DFT results

r2SCAN predicts that GdYSe2F2 (space group P4mm) has an electron density-of-states effective mass of 0.51 m₀, an effective density of states for electrons at room temperature of 9.1e+18 cm^-3, an energy separation to the next conduction band of the same spin of 0.69 eV, a m_h* of 0.62 m₀, a density-of-states mass m_d* for holes of 1.5 m₀ and an effective density of states for holes at room temperature of 4.8e+19 cm^-3.
r2SCAN predicts that CaH4C4O6 (space group C222_1) has an electron density-of-states effective mass of 6.6 m₀, an effective density of states for electrons at room temperature of 4.3e+20 cm^-3, a ΔE to next CB of 0.00 eV, a m_h* of 7.6 m₀, a density-of-states mass m_d* for holes of 8.9 m₀ and an effective density of states for holes at room temperature of 6.6e+20 cm^-3.
r2SCAN+rVV10 predicts that Ba2GeTe2S2 (space group P21/m) has an electron density-of-states effective mass of 0.72 m₀, an effective density of states for electrons at room temperature of 1.5e+19 cm^-3, a ΔE to next CB of 0.37 eV, a m_h* of 0.63 m₀, a density-of-states mass m_d* for holes of 0.74 m₀ and an effective density of states for holes at room temperature of 1.6e+19 cm^-3.
r2SCAN+rVV10 predicts that Ac2SiI2 (space group R-3m) has an electron density-of-states effective mass of 2.6 m₀, an effective density of states for electrons at room temperature of 1e+20 cm^-3, a ΔE to next CB of 1.97 eV, a m_h* of 0.90 m₀, a density-of-states mass m_d* for holes of 4.5 m₀ and an effective density of states for holes at room temperature of 2.4e+20 cm^-3.
r2SCAN+U predicts that SrVO3 (space group P-1) has an electron density-of-states effective mass of 14 m₀, an effective density of states for electrons at room temperature of 1.3e+21 cm^-3, an energy separation to the next conduction band of the same spin of 0.04 eV, a m_h* of 14 m₀, a density-of-states mass m_d* for holes of 11 m₀ and an effective density of states for holes at room temperature of 9.1e+20 cm^-3.
r2SCAN+U gives ZnMo2O4 (space group P-1) an electron density-of-states effective mass of 9.7 m₀, an effective density of states for electrons at room temperature of 7.5e+20 cm^-3, an energy separation to the next conduction band of the same spin of 0.04 eV, a m_h* of 1.0 m₀, a density-of-states mass m_d* for holes of 2.3 m₀ and an effective density of states for holes at room temperature of 8.6e+19 cm^-3.
r2SCAN predicts that Dy3InS6 (space group Pnnm) has an electron density-of-states effective mass of 0.66 m₀, an effective density of states for electrons at room temperature of 1.3e+19 cm^-3, a ΔE to next CB of 0.00 eV, a m_h* of 1.3 m₀, a density-of-states mass m_d* for holes of 1.4 m₀ and an effective density of states for holes at room temperature of 4.2e+19 cm^-3.
r2SCAN gives CdGeTeO6 (space group P-31c) an electron density-of-states effective mass of 0.29 m₀, an effective density of states for electrons at room temperature of 4e+18 cm^-3, a ΔE to next CB of 1.51 eV, a m_h* of 4.5 m₀, a density-of-states mass m_d* for holes of 19 m₀ and an effective density of states for holes at room temperature of 2e+21 cm^-3.
r2SCAN+rVV10 gives Ra2ZnSb2 (space group Ibam) an electron density-of-states effective mass of 1.1 m₀, an effective density of states for electrons at room temperature of 2.7e+19 cm^-3, a ΔE to next CB of 0.16 eV, a m_h* of 0.59 m₀, a density-of-states mass m_d* for holes of 2.5 m₀ and an effective density of states for holes at room temperature of 1e+20 cm^-3.
r2SCAN gives Ca6SeS5 (space group C2/m) an electron density-of-states effective mass of 1.1 m₀, an effective density of states for electrons at room temperature of 2.8e+19 cm^-3, a ΔE to next CB of 0.69 eV, a m_h* of 0.88 m₀, a density-of-states mass m_d* for holes of 1.5 m₀ and an effective density of states for holes at room temperature of 4.6e+19 cm^-3.
r2SCAN+rVV10 predicts that YSiTe3 (space group P-31m) has an electron density-of-states effective mass of 0.97 m₀, an effective density of states for electrons at room temperature of 2.4e+19 cm^-3, a ΔE to next CB of 0.89 eV, a m_h* of 0.78 m₀, a density-of-states mass m_d* for holes of 2.7 m₀ and an effective density of states for holes at room temperature of 1.1e+20 cm^-3.
r2SCAN+rVV10 predicts that Rb2Si2S5 (space group C2/c) has an electron density-of-states effective mass of 1.4 m₀, an effective density of states for electrons at room temperature of 4e+19 cm^-3, a ΔE to next CB of 0.02 eV, a m_h* of 4.7 m₀, a density-of-states mass m_d* for holes of 7.2 m₀ and an effective density of states for holes at room temperature of 4.8e+20 cm^-3.
r2SCAN+rVV10 predicts that C5H12CuN2O4 (space group P-1) has an electron density-of-states effective mass of 17 m₀, an effective density of states for electrons at room temperature of 1.7e+21 cm^-3, an energy separation to the next conduction band of the same spin of 0.00 eV, a density-of-states mass m_d* for holes of 19 m₀, an effective density of states for holes at room temperature of 2.1e+21 cm^-3 and a splitting between the top valence band and the next same-spin band of 0.00 eV.
r2SCAN predicts that Mg2AlO2(BO3) (space group Pbam) has an electron density-of-states effective mass of 0.43 m₀, an effective density of states for electrons at room temperature of 7.1e+18 cm^-3, a ΔE to next CB of 0.99 eV, a m_h* of 1.8 m₀, a density-of-states mass m_d* for holes of 3.5 m₀ and an effective density of states for holes at room temperature of 1.6e+20 cm^-3.
r2SCAN predicts that BeSnP2 (space group I-42d) has an electron density-of-states effective mass of 0.79 m₀, an effective density of states for electrons at room temperature of 1.8e+19 cm^-3, a ΔE to next CB of 0.12 eV, a m_h* of 0.36 m₀, a density-of-states mass m_d* for holes of 0.87 m₀ and an effective density of states for holes at room temperature of 2.1e+19 cm^-3.
r2SCAN+rVV10 predicts that NaCrSnSe4 (space group Pm) has an electron density-of-states effective mass of 0.62 m₀, an effective density of states for electrons at room temperature of 1.2e+19 cm^-3, an energy separation to the next conduction band of the same spin of 1.01 eV, a m_h* of 0.83 m₀, a density-of-states mass m_d* for holes of 1.9 m₀ and an effective density of states for holes at room temperature of 6.6e+19 cm^-3.
r2SCAN+rVV10 predicts that C17H17N3O2S (space group P21) has an electron density-of-states effective mass of 17 m₀, an effective density of states for electrons at room temperature of 1.7e+21 cm^-3, a ΔE to next CB of 0.00 eV, a m_h* of 19 m₀, a density-of-states mass m_d* for holes of 15 m₀ and an effective density of states for holes at room temperature of 1.4e+21 cm^-3.
r2SCAN+U+rVV10 predicts that Fr2KMoCl6 (space group Fm-3m) has an electron density-of-states effective mass of 1.8 m₀, an effective density of states for electrons at room temperature of 6.2e+19 cm^-3, an energy separation to the next conduction band of the same spin of 0.09 eV, a m_h* of 4.4 m₀, a density-of-states mass m_d* for holes of 4.8 m₀ and an effective density of states for holes at room temperature of 2.7e+20 cm^-3.
r2SCAN predicts that Rb2TcClF5 (space group I4mm) has an electron density-of-states effective mass of 40 m₀, an effective density of states for electrons at room temperature of 6.2e+21 cm^-3, an energy separation to the next conduction band of the same spin of 0.00 eV, a m_h* of 42 m₀, a density-of-states mass m_d* for holes of 18 m₀ and an effective density of states for holes at room temperature of 1.9e+21 cm^-3.
r2SCAN predicts that NaCaCuF6 (space group P-31c) has an electron density-of-states effective mass of 10 m₀, an effective density of states for electrons at room temperature of 8.3e+20 cm^-3, an energy separation to the next conduction band of the same spin of 0.00 eV, a m_h* of 46 m₀, a density-of-states mass m_d* for holes of 25 m₀ and an effective density of states for holes at room temperature of 3.1e+21 cm^-3.
r2SCAN predicts that NaCN2H (space group Pbcm) has an electron density-of-states effective mass of 0.73 m₀, an effective density of states for electrons at room temperature of 1.6e+19 cm^-3, a ΔE to next CB of 0.40 eV, a m_h* of 3.8 m₀, a density-of-states mass m_d* for holes of 8.6 m₀ and an effective density of states for holes at room temperature of 6.3e+20 cm^-3.
r2SCAN+U predicts that BaSrMnO4 (space group I4mm) has an electron density-of-states effective mass of 1.5 m₀, an effective density of states for electrons at room temperature of 4.6e+19 cm^-3, an energy separation to the next conduction band of the same spin of 1.21 eV, a m_h* of 1.7 m₀, a density-of-states mass m_d* for holes of 4.7 m₀ and an effective density of states for holes at room temperature of 2.6e+20 cm^-3.
r2SCAN+rVV10 gives BiInAl2Se6 (space group C2/c) an electron density-of-states effective mass of 1.6 m₀, an effective density of states for electrons at room temperature of 5.1e+19 cm^-3, a ΔE to next CB of 0.48 eV, a m_h* of 0.82 m₀, a density-of-states mass m_d* for holes of 0.86 m₀ and an effective density of states for holes at room temperature of 2e+19 cm^-3.
r2SCAN+U predicts that BaCo(PO4)2 (space group R-3) has an electron density-of-states effective mass of 11 m₀, an effective density of states for electrons at room temperature of 9.3e+20 cm^-3, an energy separation to the next conduction band of the same spin of 0.20 eV, a m_h* of 7.1 m₀, a density-of-states mass m_d* for holes of 9.7 m₀ and an effective density of states for holes at room temperature of 7.5e+20 cm^-3.
r2SCAN+rVV10 gives C3H10N2TeZn (space group Pbcm) an electron density-of-states effective mass of 0.72 m₀, an effective density of states for electrons at room temperature of 1.5e+19 cm^-3, a ΔE to next CB of 0.52 eV, a m_h* of 2.6 m₀, a density-of-states mass m_d* for holes of 5.3 m₀ and an effective density of states for holes at room temperature of 3e+20 cm^-3.
r2SCAN+U gives BaLu2CoO5 (space group Pnma) an electron density-of-states effective mass of 6.1 m₀, an effective density of states for electrons at room temperature of 3.7e+20 cm^-3, an energy separation to the next conduction band of the same spin of 0.00 eV, a m_h* of 34 m₀, a density-of-states mass m_d* for holes of 16 m₀ and an effective density of states for holes at room temperature of 1.7e+21 cm^-3.
r2SCAN+U gives Sr2CoTaO6 (space group Fm-3m) an electron density-of-states effective mass of 5.3 m₀, an effective density of states for electrons at room temperature of 3.1e+20 cm^-3, a ΔE to next CB of 0.00 eV, a m_h* of 4.1 m₀, a density-of-states mass m_d* for holes of 17 m₀ and an effective density of states for holes at room temperature of 1.8e+21 cm^-3.
r2SCAN predicts that Ba4MgTa10O30 (space group Imm2) has an electron density-of-states effective mass of 1.7 m₀, an effective density of states for electrons at room temperature of 5.8e+19 cm^-3, a ΔE to next CB of 0.28 eV, a m_h* of 2.6 m₀, a density-of-states mass m_d* for holes of 4.0 m₀ and an effective density of states for holes at room temperature of 2e+20 cm^-3.
r2SCAN+rVV10 predicts that SbBrO2F6 (space group P2/c) has an electron density-of-states effective mass of 5.1 m₀, an effective density of states for electrons at room temperature of 2.8e+20 cm^-3, a ΔE to next CB of 0.09 eV, a m_h* of 11 m₀, a density-of-states mass m_d* for holes of 15 m₀ and an effective density of states for holes at room temperature of 1.5e+21 cm^-3.
r2SCAN+rVV10 gives AlTe (space group P6_3/mmc) an electron density-of-states effective mass of 0.89 m₀, an effective density of states for electrons at room temperature of 2.1e+19 cm^-3, a ΔE to next CB of 0.24 eV, a m_h* of 0.42 m₀, a density-of-states mass m_d* for holes of 0.73 m₀ and an effective density of states for holes at room temperature of 1.6e+19 cm^-3.
r2SCAN gives Tl2PbNpF8 (space group I-4m2) an electron density-of-states effective mass of 31 m₀, an effective density of states for electrons at room temperature of 4.4e+21 cm^-3, an energy separation to the next conduction band of the same spin of 0.00 eV, an E_CBM(opposite spin) − E_CBM of 0.97 eV, a m_h* of 5.2 m₀ and a density-of-states mass m_d* for holes of 3.0 m₀.
r2SCAN+rVV10 gives Sr2AuP (space group R3m) an electron density-of-states effective mass of 0.94 m₀, an effective density of states for electrons at room temperature of 2.3e+19 cm^-3, a ΔE to next CB of 1.85 eV, a m_h* of 5.2 m₀, a density-of-states mass m_d* for holes of 9.5 m₀ and an effective density of states for holes at room temperature of 7.3e+20 cm^-3.